First-principles data

Q: What does PET-MAD (a learned potential) give for Cu Σ5(310) GB + O_i (site 1) + C_Cu (loose site)?
A: The grain boundary segregation energy per defect is -0.397 eV, the grain boundary energy is 0.315 J m⁻² and the excess volume V<sub>ex</sub> is 1.24 Å.

Q: What does r²SCAN give for a (11-24) grain boundary in Ru with B in hole 1 and B in hole 2?
A: The grain boundary segregation energy per defect is -2.40 eV, the grain boundary energy is -0.438 J m⁻², the excess volume V<sub>ex</sub> is 0.517 Å and the grain boundary specific resistivity is 0.6609 fΩ m².

Task: estimate the PET-MAD (a learned potential, grain ang: 16, relaxed ang: 12) result for the Σ5(210) grain boundary of Cu doped interstitially with S at site 1.
Answer: grain boundary segregation energy per defect -1.02 eV and excess volume V<sub>ex</sub> 1.27 Å

Q: What does r2SCAN (on a learned potential's structure, mesh ang: 32) give for a Σ19(116) boundary in rhodium with H and S segregated to interstitial positions 1 and 3, respectively, and host atoms replaced by H at the large-volume site and P at the small-volume site?
A: The grain boundary segregation energy per defect is -0.657 eV and the grain boundary energy is 0.538 J m⁻².

Task: estimate the PET-MAD (a learned potential) result for a Σ27(115) grain boundary in Ir with its tight atom taken out.
Answer: grain boundary segregation energy per defect -0.722 eV, grain boundary energy 1.85 J m⁻² and excess volume V<sub>ex</sub> 0.396 Å

Q: What does r2SCAN (relaxing) give for a Σ5 twist (100) grain boundary in Cu with C in hole 1 and C in hole 2 and S for its roomy atom?
A: The grain boundary segregation energy per defect is -0.734 eV, the grain boundary energy is -0.242 J m⁻² and the excess volume V<sub>ex</sub> is 1.02 Å.

Task: estimate the PET-MAD (a learned potential) result for the (21-30) ruthenium grain boundary containing an interstitial carbon impurity in cavity 1.
Answer: grain boundary segregation energy per defect -1.23 eV, grain boundary energy 0.861 J m⁻² and excess volume V<sub>ex</sub> 0.320 Å

Task: estimate the r²SCAN result for a Σ9(221) grain boundary in Ir with H in hole 1 and H in hole 3.
Answer: grain boundary segregation energy per defect -0.572 eV and excess volume V<sub>ex</sub> 0.472 Å